DFT results

- trigonal Mn2SnO6 [P-31m, No. 162], start: r²SCAN: spin-polarised G₀W₀@r2SCAN G0W0 quasiparticle energy of the lowest unoccupied d level measured from E_C (r2SCAN start) 0.00 eV
- rhombohedral ZnMnF6 [R-3, No. 148], start: r²SCAN: spin-polarised G₀W₀@r2SCAN G0W0 quasiparticle energy of the lowest unoccupied d level measured from E_C (r2SCAN start) 0.00 eV